First-principles data

Formula, Symmetry, System, Theory, Remark, Result
bare TiN(100), -, "CF3C2H4SH adsorbed, 1.16 nm² cell, gas at 10 Pa", transition-state theory on optB88-vdW//r²SCAN+rVV10, not checked against measurements, "log₁₀ of the equilibrium fractional surface coverage of the undissociated molecule at 250 °C, reactions excluded -5.1"
"HF on unpassivated, bare Mo(110)", -, "coverage 0.89 per nm², intact", rev-vdW-DF2, "the same calculation in r2SCAN+rVV10 missed its lab check; at best metastable, as a reacted form is lower in r2SCAN+rVV10", "adsorption energy, defined as E(adsorbate/surface) − E(surface) − E(free adsorbate) -0.32 eV"
"O vacancy near the interface between monoclinic HfO2(001) and amorphous SiO2, HfO2 on top", -, "0.5 Å into the monoclinic HfO2 from interface 2, at a site bonded to 2 Hf + 1 Si", HISS, one site in one model; includes a wider rearrangement of the stack; the same calculation in HSE06 missed its lab check, U_eff = E(q+1) + E(q−1) − 2E(q) at q = +1 0.20 eV; U_eff = E(q+1) + E(q−1) − 2E(q) at q = 0 1.90 eV
single Cd atom on free-standing ML 1H-WSe2 with one empty Se column, -, -, r²SCAN+rVV10, not checked against measurements, trans-sheet penetration energy barrier measured from the as-landed position 2.77 eV
Ni(CH2CHCH2)Cp adsorbed on Ni-terminated δ-Ni2Si(100) (axes b < a < c), -, -, rev-vdW-DF2, -, "d(Ni_ads–Si_surf), shortest 2.29 Å; minimum Ni-Ni bond length between adsorbate and surface 2.60 Å; d(C_ads–Ni_surf), shortest 2.07 Å; maximum C-C bond length within the adsorbate 1.48 Å; d_max(Ni-C) within the adsorbate 2.08 Å"
an isolated pair of neutral Ar and Ge atoms, -, "lowest electronic state found, positive if the Ge end is positive", scalar-relativistic r²SCAN, -, dipole at 0.2 Å internuclear separation -0.12 D; dipole at 0.25 Å internuclear separation -0.76 D; dipole at 0.3 Å internuclear separation -2.61 D; dipole at 0.35 Å internuclear separation -3.87 D; dipole at 0.4 Å internuclear separation -5.32 D; dipole at 0.45 Å internuclear separation -4.53 D
zinc-blende Ge0.5Si0.5, -, "Mn_{Ge}, ordered model, neutral, 3 unpaired electrons", r²SCAN + T-matrix and Boltzmann transport, "this method missed its lab check; leaves out scattering by the defect's spin or reorientation; rough, as its electronic state depends on the k-points; the real, disordered material conducts heat much less well", defect density required to reduce the lattice thermal conductivity by 10% at room temperature 4.8e+17 cm^-3; defect density required to reduce the lattice thermal conductivity by 50% at room temperature 1.4e+19 cm^-3
solid HgCl2, -, "molecular crystal, space group Pnma, 4 formula units per primitive cell", rev-vdW-DF2, -, "volumetric mass density 5.520 g/cm^3; smallest lattice constant 4.296 Å; median(a, b, c) 6.001 Å; longest lattice parameter 12.672 Å; lowest non-acoustic phonon frequency at the Gamma point 5 cm⁻¹"
Ga-Zn-O in the amorphous phase (Ga:Zn at. ratio 5:1), -, "Ga atom (with a share of the trapped electrons; neighbours O at 1.83, 1.88 and 1.98 Å; nearest metal Ga at 2.44 Å; 1.7 Å from the defect) at an O vacancy holding one H (charge -1; as H on metal; the missing O was bonded to 3 Ga; nearest metals Ga at 1.5 Å, Ga at 1.7 Å, Ga at 1.9 Å, Ga at 3.3 Å and Ga at 3.5 Å)", HSE06 on r²SCAN geometries, "such values missed their lab check; a learned potential made the glass; metals trap two of the electrons, and in HSE06 such forms are almost never as stable as charge +1", ⁷¹Ga quadrupolar coupling constant C_Q 28.1 MHz; asymmetry parameter of the nuclear quadrupole interaction 0.59
the gas-phase reaction SiH3N(CH3)2 → SiH2N(CH3)2 + H, -, -, r²SCAN+rVV10//PBE0-D3(BJ), not checked against measurements, ΔrH(298 K) 351.1 kJ/mol
Al(C2H5)Cl2* → AlCl2* + C2H5* on Al/Rh-terminated RhAl(110), -, -, RPBE//rev-vdW-DF2, this method puts whole depositions too far uphill, ΔE of reaction with adsorbates at infinite separation 0.02 eV
"cleavage of fluorine from surface-bound SiClF3, with SiClF2 and F both staying adsorbed, on tetragonal WSi2(112) terminated by silicon", -, -, RPBE//rev-vdW-DF2, -, saddle-point energy with respect to the gaseous reactant 1.02 eV
the gas-phase dissociative electron attachment e⁻ + MeCH=NH → CH3CHN⁻ + H, -, parent molecule: ethanimine, r²SCAN-D4//ωB97X-D3(BJ), not checked against measurements, thermodynamic threshold (T = 0 K) 3.09 eV
α-quartz SiO2(0001) with a surface concentration of geminal silanols of 9.7 × 10¹⁴ cm⁻², -, "ordered monolayer of the aminosilane C8H21NSi (O-H* + R-SiMe2(NMe2) → O-SiMe2R* + HNMe2, R = butyl), 1.95 molecules per nm², 2 per cell", rev-vdW-DF2, -, no. of gauche bonds in tails 0 per cell; average number of bonds formed with the substrate 1 per molecule; mean bonding distance between silicon in the molecule and oxygen in the surface 1.71 Å
cleavage by aqueous H3PO4 of the Si-O bond of the SiF2-O unit in cyclic SiF2O(SiH2O)2 (a model cluster for strained SiO2), -, "3 further explicit waters, etchant at 1 mol/L, associative path", ωB97M-V/C-PCM//B3LYP-D4, this method missed its lab check; the change with temperature is unreliable, log10 of the per-bond transition state theory rate in s⁻¹ at 80 °C in 1 M etchant 3.5; log10 of the per-bond transition state theory rate in s⁻¹ at 160 °C in 1 M etchant 3.2
NiSi2, Fm-3m, "hydrogen atoms inserted at random interstitial positions, 5.8 per 100 lattice sites", r²SCAN on PBEsol geometries, -, N(EF) 0.24 states/(eV atom)
gas-phase dissociation Cu(vtms) → Cu + SiMe3(vinyl), -, vtms: vinyltrimethylsilane, PBE0-D3(BJ)//ωB97X-D3(BJ), not checked against measurements, bond cleavage energy at 0 K 0.40 eV
amorphous SiCN:H dielectric whose H atomic fraction is 39% (represented by Si36N22C28H54), -, "reaction Si-C + H2 → Si-H + H-C of one molecule with one Si-C bond, at one 1.89 Å bond picked as typical, with the attacked Si bonded to 1 N and 3 C, and the leaving C to 4 Si at angles of 89°, 104° and 132° to the bond, in the product", r²SCAN+rVV10, the glass is a bond-switching model, net Bader charge of the silicon atom under attack 2.69 e; net atomic charge of the leaving C from Bader analysis -2.19 e; atoms-in-molecules (AIM) net charge of the molecule's attacking hydrogen -0.68 e; net atomic charge of the transferred H from Bader analysis 0.04 e
a free-standing (101) film of 6 cation layers cut from tetragonal (P42/nmc) HfO2, -, "indexed on a 3.6 × 3.6 × 5.2 Å cell, bare, doped with 2 Gd for Hf and 1 O vacancy per 45 Å² cell, dopants in the second cation layer", r²SCAN+rVV10, this method missed its lab check; the doped film is only metastable; the doped film is only metastable with the dopants in the middle, segregation energy referenced to dopants in the middle of the film (negative when segregation is favored) -0.496 eV per Gd
"In-Ga-Zn oxide (amorphous, 2:2:1 metal atomic ratio)", -, "O atom (of a hydroxyl; neighbours Ga at 1.97 Å (which has 5 O), Zn at 2.08 Å (4 O), In at 2.32 Å (3 O); H at 0.987 Å; 0.99 Å from the defect) at interstitial H (charge -1; as a hydroxyl; nearest metals Ga at 2.4 Å, Zn at 2.4 Å, Ga at 2.6 Å, In at 2.8 Å and Zn at 2.9 Å)", r²SCAN, "such values missed their lab check; a learned potential made the glass; it may ionize in a larger cell; metals trap two of the electrons, and in HSE06 such forms are almost never as stable as charge +1", C_Q(¹⁷O) -5.12 MHz; asymmetry parameter of the nuclear quadrupole interaction 0.86
tetragonal Hf0.5Zr0.5O2 (P42/nmc) whose cation sites are 6.25% Gd and 6.25% Ga and whose O sites are 3.12% vacant for charge compensation, -, "stress-free, one quasi-random Hf14Zr14Gd2Ga2O62 cell", HSE06 on r²SCAN+rVV10 geometries, the same calculation in r2SCAN+rVV10 missed its lab check, ΔE relative to the polar Pca2_1 phase -17.1 meV per formula unit
gas-phase electron-impact dissociative ionization e + WS2 → WS⁺ + S + 2e, -, -, ωB97M-V//ωB97X-D3(BJ), not checked against measurements; a ground state's spin is unsure, thermodynamic threshold (T = 0 K) 12.63 eV
diamond cubic Si, Fd-3m, "C_{i}-O_{i} complex, in its lowest form at each charge", DD-r²SCAN, -, "lowest eigenvalue of the elastic dipole tensor in charge state 0 (positive for lattice expansion) -1.7 eV; middle principal value of the elastic dipole tensor Pij at q = 0 (positive = expands the crystal) 6.0 eV; elastic dipole tensor, max. principal value (q = 0, > 0 for expansion) 23.9 eV"
zinc-blende InP, F-43m, "N on P's site next to a vacancy of In, in its lowest form at each charge", HSE06, -, "formation energy relative to the unstrained crystal at -1.5% hydrostatic volume strain, charge -2, Fermi energy at the valence band edge -196 meV; formation energy relative to the unstrained crystal at +1.5% hydrostatic volume strain, charge -2, Fermi energy at the valence band edge 166 meV; formation energy shift for q = -2 at EF = EV under -2% in-plane biaxial strain on (001), energetically preferred orientation -454 meV; formation energy shift for q = -2 at EF = EV under +2% in-plane biaxial strain on (001), energetically preferred orientation -98 meV; ΔE_form (-1% strain, uniaxial stress ∥ [110], q = -2, EF at VBM, most stable orientation) -202 meV; ΔE_form (+1% strain, uniaxial stress ∥ [110], q = -2, EF at VBM, most stable orientation) -43 meV"
gas-phase SiH3⁺ formation via e⁻ + La(SiH3)3 → La(SiH3)2 + SiH3⁺ + 2e⁻, -, -, CCSD(T)//ωB97X-D3(BJ), not checked against measurements, thermodynamic threshold (T = 0 K) 10.41 eV
"amorphous Si40C44H60 (SiC:H, [H] = 42 at.%)", -, "one H2O molecule, at one cell's bottleneck, in a ring of 9 Si and 9 C atoms, centred 1.56 Å from the nearest atom of the undisturbed glass, closest contact H to H 1.46 Å", PBE0-D3(BJ) on r²SCAN+rVV10 geometries, not checked against measurements; the glass is a bond-switching model; a lower path may be missing, "permeation activation energy EP (maximum along the most favorable pathway through the glass, measured from the free gas) 1.01 eV; bottleneck energy of the easiest diffusion path through the glass, relative to the most stable site 1.45 eV"
gas-phase silyl group transfer between WF6 and Si2H6 producing W(SiH3)F5 and SiH3F, -, -, PW6B95-D3(BJ)//ωB97X-D3(BJ), not checked against measurements, "enthalpy of activation at 298 K (singlet pathway, from separated reactants) 175.7 kJ/mol"
anatase TiO2, I41/amd, "Cu_{Ti}, charge -1, spin 1, about D2d symmetry, nucleus: Ti with 6 O at 1.87 to 1.98 Å, 3.74 Å from the atom with the most spin, mean of 4 alike", DD-PBE0 on HSE06 geometries, -, site spin magnetisation (Voronoi-cell integration) 0.018 electrons
"amorphous Si3N4 film surface with NH2 and NH site densities of 4.3 and 4.3 nm⁻², respectively", -, "reaction Mo(CO)6 → Mo(CO)5* + CO at a full inhibitor layer of benzotriazole (bound by benzotriazole + NH2* → C6H4N3* + NH3; 3.4 per nm²), 1.16 nm² cell", optB88-vdW//r²SCAN+rVV10, "not checked against measurements; a higher saddle may lie on the way; from a constrained structure, not a true saddle; its edge-sharing tetrahedra may be unusually reactive; one patch of a glass that a learned potential made; the constraint may raise the top; the slab has a lower form", "ΔE‡ relative to the separated reactants 2.61 eV; surface reaction barrier starting from the adsorbed state 3.42 eV; TS energy on the inhibited surface relative to that on the uninhibited surface, each at its best site 2.18 eV"
reaction Ru(tmm)(CO)3* → Ru(tmm)(CO)2* + CO* on Ru(0001) precovered with 5.0 O per nm², -, "1.59 nm² cell, tmm: trimethylenemethane", RPBE//rev-vdW-DF2, -, transition-state energy relative to the adsorbed reactant 0.02 eV; saddle-point energy with respect to the gaseous reactant -0.03 eV
Nb on W's site beside a vacancy of Se in free-standing monolayer 2H-WSe2, -, -, HSE06, not checked against measurements, "formation energy when neutral (from bcc Nb, bcc W and solid Se) 1.93 eV"
gaseous RuMe3, -, name: trimethylruthenium, ωB97M-V//ωB97X-D3(BJ), -, "Ru(4d) character of the hole left by vertical ionisation 91 %; H(1s) character of the hole left by vertical ionisation 7 %; r_rms (ionized orbital, vertical ionization) 1.3 Å"